Task: estimate the PBEsol+SOC result for Pd2Ge (P31m).
Answer: density of states N(E) averaged over approximately EF ± 0.4 eV 0.243 states/eV per atom

Q: What does DFT (PBEsol) give for Cu2ZnGaTe4 (I-42m)?
A: The density of states N(E) averaged over approximately EF ± 0.4 eV is 0.422 states/eV per atom.

Q: What does r2SCAN-L give for hexagonal RhCo4 (P-6m2)?
A: The density of states N(E) averaged over approximately EF ± 0.4 eV is 0.970 states/eV per atom, the DOS spin polarization near EF is -45.22 % and the largest on-site spin moment is 1.902 Bohr magnetons.

Task: estimate the HISS result for a neutral zinc vacancy defect (next to 4 Sc, 3 Zn and 4 Zr) in rhombohedral Sc2Zr3Zn2 (R3m) (28-atom cell).
Answer: density of states N(E) averaged over approximately EF ± 0.4 eV 0.500 states/eV per atom

Task: estimate the r2SCAN+rVV10+SOC result for hafnium incorporated on the lutetium sublattice in trigonal LuAuAl (P31m) (1 in 9).
Answer: density of states N(E) averaged over approximately EF ± 0.4 eV 0.420 states/eV per atom

Q: What does HSE06 hybrid DFT give for a neutral hafnium vacancy defect (11-fold site) in trigonal Hf6BGe2 (P31m) (27-atom cell)?
A: The density of states N(E) averaged over approximately EF ± 0.4 eV is 0.503 states/eV per atom.

Task: estimate the r2SCAN meta-GGA result for palladium incorporated on the copper sublattice (site 1 of 4) in rhombohedral NiCu4Al2 (R3m) (25% Pd).
Answer: density of states N(E) averaged over approximately EF ± 0.4 eV 0.430 states/eV per atom

Q: What does HSE06 hybrid DFT give for a neutral niobium vacancy defect (14-fold site) in tetragonal Nb6WPt (I4/mmm) (32-atom cell)?
A: The density of states N(E) averaged over approximately EF ± 0.4 eV is 0.690 states/eV per atom.